SiF_ads on iridium (111); rev-vdW-DF2; shortest Si-Ir distance (adsorbate Si, surface Ir): 2.33 Å; length of the F–Si bond in the adsorbed state: 1.59 Å
cyclo[CH(SiH)CHCHCHCH] on Si-terminated IrSi(011) (axes b < a < c); rev-vdW-DF2; shortest Si-Ir distance (adsorbate Si, surface Ir): 2.36 Å; shortest C-Si distance (adsorbate C, surface Si): 1.93 Å; shortest C-Ir distance (adsorbate C, surface Ir): 2.48 Å; length of the Si–H bond in the adsorbed state: 1.51 Å; length of the Si–C bond in the adsorbed state: 1.93 Å; longest C-C bond length in the adsorbate: 1.58 Å